DFT results

| compound | space group | case | method | remark | highest Γ-point phonon frequency [cm-1] |
|---|---|---|---|---|---|
| Sr2P2O7 | C2/m | - | MACE-MPA-0 (machine-learned potential) | without LO-TO splitting | 1038 |
| ordered AlP0.625Sb0.375 | Pm | on the lattice of Ga8P5Sb3 | PET-OMAD-S (machine-learned potential) | without LO-TO splitting | 435 |
| Ba4Ge3O10 | I4/mmm | - | GGA-PBEsol | without LO-TO splitting | 592 |
| L12 PtCu3 | - | +3% uniaxial strain along [110], other dimensions held | r²SCAN | without LO-TO splitting | 222 |
| InAl4Sb3As2 | R3m | on the lattice of GaAl4Sb3As2 | r²SCAN | without LO-TO splitting | 382 |
| SrV2PdSe8 | P-3 | - | GGA-PBEsol | without LO-TO splitting | 388 |
| TiSiC2 | P-4m2 | at 15 GPa | r²SCAN | without LO-TO splitting | 834 |
| Lu | P6_3/mmc | - | HSE | without LO-TO splitting | 124 |
| Ni4Ga3Ge | P4/mmm | - | GGA-PBEsol | without LO-TO splitting | 219 |
| Zn6TiO8 | Fm-3m | -1.5% uniaxial strain along [111] | r²SCAN | without LO-TO splitting | 633 |
| LiCu3TiTe4 | P-43m | +4.5% biaxial strain in the (111) plane | rev-vdW-DF2 | without LO-TO splitting | 300 |
| Ta2Si | I4/mcm | +2.4% biaxial strain in the (110) plane | PET-OMAD-S (machine-learned potential) | without LO-TO splitting | 388 |